DFT results

## regular Si-O bond near the interface of HfO2/nitrided SiO2 on Si(001), 1.4 Å into the amorphous SiO2 from interface 2, the first interface of SiO2 with HfO2, total charge 0, reaction: among the atoms of Si-O + a free H atom, a step that breaks Hf-O and Hf-O and forms Hf-O, Hf-O, Hf-O and O-H
r²SCAN results
remark: one path at one site in one model; a more direct path may be much lower; the path may cross electronic states; may include a change elsewhere in the stack; not checked against measurements
relative energy of the transition state, referenced to the neutral site plus a free H atom: 0.94 eV

## O vacancy near the interface of SiO₂ on polar 4H-SiC surfaces, 3.5 Å into the amorphous SiO2 from interface 1, the Si face, (0001), of 4H-SiC against SiO2, total charge 0, reaction: Si-Si + a free H atom → Si• + H-Si, or a bridge of H
HSE06 results
remark: one path at one site in one model; not checked against measurements
relative energy of the transition state, referenced to the neutral site plus a free H atom: 0.44 eV